formula	case	method	remark	adsorbate binding energy Eb (more negative = stronger binding) [eV]
acetylacetone (enol) adsorbed on amorphous HfO2 with 6.7 OH per nm²	molecularly adsorbed at 0.84 per nm²	RPA+rSE@PBEsol//r2SCAN+rVV10	not checked against measurements; one small patch, and a learned potential made the glass	-1.41
BF3 on α-quartz SiO2(0001) with 9.7 geminal silanols per nm²	molecularly adsorbed at 0.70 per nm²	rev-vdW-DF2//r2SCAN+rVV10	the same calculation in r2SCAN+rVV10 missed its lab check	-0.50